Calculations on Mg<sub>3</sub>CdS<sub>4</sub> (space group Pm-3m, no. 221) with r2SCAN+rVV10 yield a shallow-donor binding energy in the hydrogenic effective-mass approximation of 11.8 meV, an effective Bohr radius of a hydrogenic donor of 35.0 Å and a total (electronic + ionic) dielectric constant ε<sub>0</sub> for screening of a point charge of 17.3.
With r2SCAN+rVV10, we obtain for Li3Cu3MgTe4 (space group R3m) a shallow-donor binding energy in the hydrogenic effective-mass approximation of 11.2 meV, an effective Bohr radius of a hydrogenic donor of 35.7 Å and a total (electronic + ionic) dielectric constant ε<sub>0</sub> for screening of a point charge of 17.9.
With r2SCAN+rVV10, we obtain for CsRb<sub>3</sub>Cd<sub>4</sub>Cl<sub>12</sub> (space group Pm, no. 6) a shallow-donor binding energy in the hydrogenic effective-mass approximation of 89.28 meV, an effective Bohr radius of a hydrogenic donor of 9.8 Å and a total (electronic + ionic) dielectric constant ε<sub>0</sub> for screening of a point charge of 9.1.
With r2SCAN, we obtain for hexagonal Ga2S3 (space group P61) a shallow-donor binding energy in the hydrogenic effective-mass approximation of 52.9 meV, an effective Bohr radius of a hydrogenic donor of 14.9 Å and a total (electronic + ionic) dielectric constant ε<sub>0</sub> for screening of a point charge of 9.2.
With r2SCAN, we obtain for Cd<sub>3</sub>S<sub>2</sub>Cl<sub>2</sub> (space group I2<sub>1</sub>3, no. 199) a shallow-donor binding energy in the hydrogenic effective-mass approximation of 34.1 meV, an effective Bohr radius of a hydrogenic donor of 17.8 Å and a total (electronic + ionic) dielectric constant ε<sub>0</sub> for screening of a point charge of 12.2.
With PBEsol, we obtain for LuCuSeS (space group P3m1, no. 156) a shallow-donor binding energy in the hydrogenic effective-mass approximation of 63.3 meV, an effective Bohr radius of a hydrogenic donor of 6.8 Å and a total (electronic + ionic) dielectric constant ε<sub>0</sub> for screening of a point charge of 16.4.
With r2SCAN+rVV10, we obtain for LiIn<sub>2</sub>Al<sub>2</sub>As<sub>3</sub>Se<sub>2</sub> (space group I-4m2, no. 119) a shallow-donor binding energy in the hydrogenic effective-mass approximation of 18.5 meV, an effective Bohr radius of a hydrogenic donor of 37.9 Å and a total (electronic + ionic) dielectric constant ε<sub>0</sub> for screening of a point charge of 10.3.
With r2SCAN+rVV10, we obtain for MgHg<sub>4</sub>SeS<sub>4</sub> (space group I-4, no. 82) a shallow-donor binding energy in the hydrogenic effective-mass approximation of 3.0 meV, an effective Bohr radius of a hydrogenic donor of 134.4 Å and a total (electronic + ionic) dielectric constant ε<sub>0</sub> for screening of a point charge of 17.8.
Calculations on PbCdS<sub>2</sub> (space group R-3m, no. 166) with r2SCAN+rVV10 yield a shallow-donor binding energy in the hydrogenic effective-mass approximation of 1.2 meV, an effective Bohr radius of a hydrogenic donor of 102.5 Å and a total (electronic + ionic) dielectric constant ε<sub>0</sub> for screening of a point charge of 57.7.
Calculations on In<sub>3</sub>AsSe<sub>3</sub> (space group Cm, no. 8) with r2SCAN+rVV10 yield a shallow-donor binding energy in the hydrogenic effective-mass approximation of 8.8 meV, an effective Bohr radius of a hydrogenic donor of 64.0 Å and a total (electronic + ionic) dielectric constant ε<sub>0</sub> for screening of a point charge of 12.9.
Calculations on HgIn<sub>4</sub>Ge<sub>4</sub>Si<sub>5</sub>As<sub>6</sub> (space group Cc, no. 9) with r2SCAN yield a shallow-donor binding energy in the hydrogenic effective-mass approximation of 2.1 meV and an effective Bohr radius of a hydrogenic donor of 195.3 Å.
With r2SCAN, we obtain for Sr<sub>2</sub>TiGeO<sub>6</sub> (space group Fm-3m, no. 225) a shallow-donor binding energy in the hydrogenic effective-mass approximation of 71.86 meV, an effective Bohr radius of a hydrogenic donor of 2.8 Å and a total (electronic + ionic) dielectric constant ε<sub>0</sub> for screening of a point charge of 36.1.